We ran optB88-vdW//rev-vdW-DF2 on splitting of Hf(NH3)Cl* into HfCl* + NH3* on the mixed hafnium/nitrogen-terminated HfN(100) surface (remark: the same calculation in rev-vdW-DF2 missed its lab check; the saddle is mainly another motion than the bond's breaking) and found that its energy barrier for the surface reaction from the adsorbed initial state is 0.56 eV.
We ran RPBE//rev-vdW-DF2 on the reaction Ti(CH3)Cp2* → Ti(CH3)(Cp)* + (Cp)* on Si/Ti-terminated Ti5Si3(0001) (remark: the program warned about an electronic state; an adsorbate's ring lies on the surface, and has nearly left its metal; an earlier saddle may be higher) and found that its energy barrier for the surface reaction from the adsorbed initial state is 0.44 eV.
When the reaction NO* → N* + O* on Al/Cu-terminated θ-CuAl2(101) is calculated with RPBE//rev-vdW-DF2, the energy barrier for the surface reaction from the adsorbed initial state is 0.07 eV.
When the reaction CCH2CHCC* → CCHCHCC* + H* on Ir(100) is calculated with optB88-vdW//rev-vdW-DF2 (remark: the same calculation in rev-vdW-DF2 missed its lab check), the energy barrier for the surface reaction from the adsorbed initial state is 0.91 eV.